{"formula": "Cu2BeGeSe4", "sg": "No. 121", "xc": "r²SCAN", "absorption of a small sphere in water (400 to 700 nm) [μm²/μm³]": 7.0, "absorption of a small sphere in water (700 to 1350 nm) [μm²/μm³]": 3.5}